Relaxed structures from a DFT study of these cases:
- the Mn-N pair (Mn on Ru's site and interstitial N) in Ru (P63/mmc); 96-site supercell
- Mn on Ru's site in Ru (P63/mmc); 96-site supercell
- interstitial N in Ru (P63/mmc); 96-site supercell

They can include metastable forms, forms that only their symmetry keeps from distorting, and reference structures, such as a clean host or a free molecule. Many lattices were held, and may come from another functional. Learned potentials proposed many of the starting structures, and made any amorphous part.

A supercell with Mn in place of Ru and interstitial N (1 Mn, 1 N and 95 Ru atoms, net moment 2.2 μB), relaxed in r2SCAN:
97
Lattice="10.8325 0 0 -5.4162 9.3812 0 0 0 12.8055" pbc="T T T"
N 0 0.079 0.102
Ru 2.743 1.588 1.089
Ru 5.416 1.555 1.066
Ru 8.09 1.588 1.089
Mn 0 1.679 1.123
Ru -1.359 3.912 1.07
Ru 1.359 3.912 1.07
Ru 4.057 3.912 1.065
Ru 6.775 3.912 1.065
Ru 5.416 6.219 1.09
Ru -2.705 6.258 1.068
Ru 0 6.254 1.07
Ru 2.705 6.258 1.068
Ru -3.951 8.547 1.101
Ru 3.951 8.547 1.101
Ru -1.364 8.594 1.069
Ru 1.364 8.594 1.069
Ru 1.357 0.79 3.22
Ru 4.066 0.784 3.211
Ru 6.766 0.784 3.211
Ru 9.476 0.79 3.22
Ru 0 3.135 3.223
Ru 2.708 3.131 3.201
Ru 5.416 3.126 3.196
Ru 8.124 3.131 3.201
Ru -1.355 5.473 3.206
Ru 1.355 5.473 3.206
Ru 4.061 5.469 3.208
Ru 6.772 5.469 3.208
Ru -2.698 7.811 3.223
Ru 0 7.821 3.204
Ru 2.698 7.811 3.223
Ru 5.416 7.822 3.217
Ru 0 1.566 5.33
Ru 2.712 1.567 5.337
Ru 5.416 1.568 5.338
Ru 8.121 1.567 5.337
Ru -1.357 3.913 5.343
Ru 1.357 3.913 5.343
Ru 4.064 3.908 5.334
Ru 6.768 3.908 5.334
Ru -2.706 6.251 5.341
Ru 0 6.255 5.334
Ru 2.706 6.251 5.341
Ru 5.416 6.254 5.333
Ru -4.061 8.598 5.339
Ru -1.351 8.6 5.339
Ru 1.351 8.6 5.339
Ru 4.061 8.598 5.339
Ru 1.356 0.783 7.469
Ru 4.067 0.783 7.468
Ru 6.766 0.783 7.468
Ru 9.476 0.783 7.469
Ru 0 3.131 7.469
Ru 2.709 3.132 7.464
Ru 5.416 3.129 7.474
Ru 8.123 3.132 7.464
Ru -1.352 5.474 7.471
Ru 1.352 5.474 7.471
Ru 4.063 5.472 7.468
Ru 6.769 5.472 7.468
Ru -2.704 7.816 7.467
Ru 0 7.816 7.47
Ru 2.704 7.816 7.467
Ru 5.416 7.82 7.47
Ru 0 1.57 9.59
Ru 2.721 1.574 9.578
Ru 5.416 1.563 9.602
Ru 8.112 1.574 9.578
Ru -1.356 3.911 9.6
Ru 1.356 3.911 9.6
Ru 4.059 3.913 9.605
Ru 6.773 3.913 9.605
Ru -2.705 6.251 9.597
Ru 0 6.254 9.61
Ru 2.705 6.251 9.597
Ru 5.416 6.252 9.589
Ru -4.056 8.595 9.59
Ru -1.348 8.599 9.597
Ru 1.348 8.599 9.597
Ru 4.056 8.595 9.59
Ru 1.445 0.826 11.698
Ru 4.05 0.786 11.735
Ru 6.782 0.786 11.735
Ru 9.388 0.826 11.698
Ru 0 3.149 11.725
Ru 2.705 3.115 11.741
Ru 5.416 3.128 11.734
Ru 8.128 3.115 11.741
Ru -1.357 5.467 11.739
Ru 1.357 5.467 11.739
Ru 4.071 5.485 11.737
Ru 6.762 5.485 11.737
Ru -2.674 7.797 11.712
Ru 0 7.823 11.738
Ru 2.674 7.797 11.712
Ru 5.416 7.753 11.725

A supercell with Mn in place of Ru and interstitial N (1 Mn, 1 N and 95 Ru atoms, net moment 2 μB), relaxed in r2SCAN:
97
Lattice="10.8325 0 0 -5.4162 9.3812 0 0 0 12.8055" pbc="T T T"
Mn 0 1.52 1.034
Ru -1.453 3.845 1.036
Ru 1.453 3.845 1.036
Ru -2.745 6.277 1.042
Ru 2.745 6.277 1.042
Ru 0 6.372 1.032
Ru 2.721 1.574 1.065
Ru 5.416 1.561 1.064
Ru 8.111 1.574 1.065
Ru 4.051 3.903 1.065
Ru 6.782 3.903 1.065
Ru 5.416 6.251 1.068
Ru -4.057 8.596 1.069
Ru -1.346 8.592 1.066
Ru 1.346 8.592 1.066
Ru 4.057 8.596 1.069
N 0 4.685 2.125
Ru 1.347 0.788 3.21
Ru 4.059 0.779 3.202
Ru 6.773 0.779 3.202
Ru 9.485 0.788 3.21
Ru 0 3.008 3.221
Ru 2.741 3.105 3.222
Ru 5.416 3.132 3.202
Ru 8.091 3.105 3.222
Ru -1.453 5.531 3.236
Ru 1.453 5.531 3.236
Ru 4.051 5.478 3.204
Ru 6.781 5.478 3.204
Ru -2.707 7.806 3.204
Ru 2.707 7.806 3.204
Ru 5.416 7.819 3.202
Ru 0 7.857 3.228
Ru 2.711 1.562 5.342
Ru 5.416 1.565 5.332
Ru 8.121 1.562 5.342
Ru 4.066 3.907 5.342
Ru 6.766 3.907 5.342
Ru 5.416 6.254 5.336
Ru -4.06 8.599 5.339
Ru -1.356 8.605 5.343
Ru 1.356 8.605 5.343
Ru 4.06 8.599 5.339
Ru 0 1.552 5.351
Ru -1.359 3.905 5.35
Ru 1.359 3.905 5.35
Ru -2.719 6.26 5.361
Ru 0 6.261 5.352
Ru 2.719 6.26 5.361
Ru 1.355 0.779 7.475
Ru 4.065 0.783 7.469
Ru 6.767 0.783 7.469
Ru 9.477 0.779 7.475
Ru 0 3.125 7.468
Ru 2.71 3.124 7.47
Ru 5.416 3.125 7.47
Ru 8.123 3.124 7.47
Ru -1.356 5.475 7.471
Ru 1.356 5.475 7.471
Ru 4.066 5.474 7.474
Ru 6.767 5.474 7.474
Ru -2.71 7.82 7.473
Ru 0 7.821 7.471
Ru 2.71 7.82 7.473
Ru 5.416 7.819 7.468
Ru 0 1.56 9.607
Ru 2.712 1.562 9.598
Ru 5.416 1.564 9.605
Ru 8.121 1.562 9.598
Ru -1.357 3.908 9.602
Ru 1.357 3.908 9.602
Ru 4.064 3.907 9.602
Ru 6.768 3.907 9.602
Ru -2.711 6.255 9.603
Ru 0 6.255 9.603
Ru 2.711 6.255 9.603
Ru 5.416 6.258 9.606
Ru -4.065 8.596 9.604
Ru -1.355 8.602 9.601
Ru 1.355 8.602 9.601
Ru 4.065 8.596 9.604
Ru 1.353 0.779 11.727
Ru 4.062 0.78 11.735
Ru 6.771 0.78 11.735
Ru 9.48 0.779 11.727
Ru 0 3.119 11.71
Ru 2.716 3.117 11.718
Ru 5.416 3.128 11.734
Ru 8.116 3.117 11.718
Ru -1.359 5.474 11.724
Ru 1.359 5.474 11.724
Ru 4.067 5.473 11.731
Ru 6.766 5.473 11.731
Ru -2.712 7.821 11.73
Ru 0 7.827 11.714
Ru 2.712 7.821 11.73
Ru 5.416 7.819 11.748

A supercell with Mn in place of Ru and interstitial N (1 Mn, 1 N and 95 Ru atoms, net moment 1.5 μB), relaxed in r2SCAN:
97
Lattice="10.8325 0 0 -5.4162 9.3812 0 0 0 12.8055" pbc="T T T"
Ru 5.301 1.505 1.035
Ru 8.257 1.509 1.038
Ru -1.322 3.929 1.041
Ru 4.023 3.927 1.042
Ru 6.771 4.027 1.032
Ru 1.352 8.558 1.042
Mn -0.002 1.558 1.064
Ru 2.712 1.56 1.067
Ru 1.356 3.909 1.069
Ru -2.718 6.247 1.065
Ru 5.425 6.248 1.066
Ru -0.004 6.258 1.068
Ru 2.711 6.257 1.069
Ru -4.066 8.595 1.063
Ru -1.354 8.611 1.065
Ru 4.065 8.604 1.065
N 6.772 2.339 2.105
Ru 6.771 0.671 3.231
Ru 1.35 0.786 3.207
Ru 4.027 0.761 3.229
Ru 9.522 0.76 3.232
Ru -0.01 3.126 3.207
Ru 2.716 3.13 3.199
Ru 5.321 3.182 3.233
Ru 8.225 3.181 3.231
Ru -1.357 5.459 3.203
Ru 1.354 5.472 3.206
Ru 4.063 5.46 3.204
Ru 6.77 5.511 3.229
Ru -2.704 7.813 3.201
Ru 0.01 7.826 3.204
Ru 2.699 7.824 3.203
Ru 5.412 7.815 3.198
Ru 0.006 1.562 5.339
Ru 2.704 1.564 5.344
Ru 1.355 3.907 5.338
Ru 6.771 3.913 5.349
Ru -2.708 6.259 5.344
Ru -0.002 6.255 5.336
Ru 2.709 6.255 5.339
Ru 5.414 6.26 5.343
Ru -4.062 8.598 5.331
Ru -1.358 8.595 5.342
Ru 4.065 8.594 5.344
Ru 5.412 1.561 5.352
Ru 8.13 1.561 5.351
Ru -1.345 3.913 5.359
Ru 4.051 3.913 5.358
Ru 1.354 8.587 5.359
Ru 1.355 0.779 7.47
Ru 4.061 0.781 7.471
Ru 6.77 0.78 7.47
Ru 9.481 0.781 7.47
Ru 0.003 3.129 7.473
Ru 2.704 3.128 7.474
Ru 5.415 3.128 7.471
Ru 8.127 3.127 7.47
Ru -1.352 5.475 7.472
Ru 1.354 5.473 7.467
Ru 4.059 5.475 7.474
Ru 6.77 5.475 7.471
Ru -2.71 7.819 7.47
Ru 0 7.815 7.473
Ru 2.707 7.814 7.474
Ru 5.419 7.821 7.47
Ru 0.003 1.563 9.604
Ru 2.705 1.564 9.6
Ru 5.415 1.563 9.603
Ru 8.125 1.564 9.604
Ru -1.353 3.911 9.602
Ru 1.354 3.914 9.603
Ru 4.058 3.91 9.605
Ru 6.771 3.91 9.604
Ru -2.708 6.258 9.598
Ru 0.002 6.253 9.605
Ru 2.705 6.253 9.603
Ru 5.415 6.259 9.601
Ru -4.063 8.598 9.605
Ru -1.357 8.598 9.601
Ru 1.354 8.598 9.606
Ru 4.064 8.595 9.598
Ru 1.348 0.785 11.729
Ru 4.051 0.777 11.713
Ru 6.77 0.779 11.727
Ru 9.494 0.78 11.71
Ru 0.005 3.123 11.73
Ru 2.7 3.128 11.732
Ru 5.411 3.13 11.722
Ru 8.133 3.129 11.725
Ru -1.351 5.477 11.729
Ru 1.354 5.474 11.744
Ru 4.057 5.477 11.73
Ru 6.77 5.485 11.713
Ru -2.707 7.816 11.735
Ru -0.002 7.814 11.731
Ru 2.709 7.814 11.732
Ru 5.414 7.818 11.738

A supercell with Mn in place of Ru and interstitial N (1 Mn, 1 N and 95 Ru atoms, net moment 1.4 μB), relaxed in r2SCAN:
97
Lattice="10.8325 0 0 -5.4162 9.3812 0 0 0 12.8055" pbc="T T T"
N 1.247 0.843 0.528
Ru 5.423 1.555 1.065
Ru 8.106 1.562 1.069
Ru -1.362 3.925 1.069
Ru 1.357 3.924 1.072
Ru 4.05 3.915 1.068
Ru 6.767 3.911 1.067
Ru -2.697 6.253 1.065
Ru -0.005 6.255 1.067
Ru 2.707 6.255 1.065
Ru 5.405 6.261 1.068
Ru -1.34 8.592 1.073
Ru 1.351 8.604 1.067
Ru 4.05 8.589 1.072
Ru 2.825 1.641 1.182
Mn -0.191 1.674 1.164
Ru -4.071 8.459 1.182
Ru 1.348 0.785 3.246
Ru 4.087 0.772 3.227
Ru 6.77 0.784 3.207
Ru 9.464 0.779 3.221
Ru -0.005 3.141 3.221
Ru 5.419 3.13 3.208
Ru 8.119 3.13 3.203
Ru 2.706 3.152 3.229
Ru -1.356 5.472 3.207
Ru 1.353 5.474 3.208
Ru 4.062 5.473 3.206
Ru 6.769 5.468 3.208
Ru -2.688 7.801 3.227
Ru -0.002 7.819 3.211
Ru 2.707 7.818 3.208
Ru 5.394 7.807 3.229
Ru -0.006 1.567 5.33
Ru 2.712 1.566 5.34
Ru 5.421 1.567 5.341
Ru 8.119 1.568 5.341
Ru -1.36 3.911 5.341
Ru 1.354 3.914 5.342
Ru 4.066 3.912 5.339
Ru 6.771 3.909 5.341
Ru -2.709 6.248 5.341
Ru 5.415 6.25 5.339
Ru 0 6.254 5.336
Ru 2.707 6.255 5.337
Ru -4.062 8.595 5.34
Ru -1.349 8.597 5.347
Ru 1.354 8.6 5.336
Ru 4.057 8.597 5.342
Ru 1.352 0.783 7.469
Ru 4.073 0.779 7.466
Ru 6.77 0.782 7.47
Ru 9.47 0.78 7.466
Ru -0.002 3.135 7.466
Ru 2.708 3.135 7.461
Ru 5.417 3.128 7.477
Ru 8.123 3.128 7.477
Ru -1.355 5.472 7.47
Ru 1.354 5.476 7.469
Ru 4.062 5.473 7.469
Ru 6.77 5.471 7.477
Ru -2.701 7.81 7.466
Ru 0.004 7.816 7.469
Ru 2.705 7.816 7.469
Ru 5.409 7.813 7.461
Ru -0.039 1.586 9.557
Ru 2.75 1.588 9.552
Ru 5.417 1.562 9.602
Ru 8.122 1.565 9.603
Ru -1.356 3.91 9.603
Ru 1.353 3.917 9.596
Ru 4.06 3.912 9.602
Ru 6.77 3.909 9.614
Ru -2.707 6.254 9.602
Ru 0.001 6.255 9.607
Ru 2.707 6.255 9.606
Ru 5.413 6.255 9.602
Ru -4.062 8.551 9.552
Ru -1.347 8.596 9.597
Ru 1.354 8.598 9.607
Ru 4.055 8.596 9.596
Ru 1.347 0.786 11.472
Ru 4.072 0.782 11.719
Ru 6.768 0.784 11.736
Ru 9.467 0.789 11.723
Ru -0.012 3.133 11.723
Ru 2.712 3.14 11.717
Ru 5.41 3.126 11.742
Ru 8.125 3.126 11.745
Ru -1.357 5.473 11.736
Ru 1.351 5.47 11.74
Ru 4.063 5.472 11.737
Ru 6.768 5.478 11.742
Ru -2.703 7.809 11.719
Ru -0.003 7.82 11.738
Ru 2.709 7.821 11.74
Ru 5.407 7.808 11.717
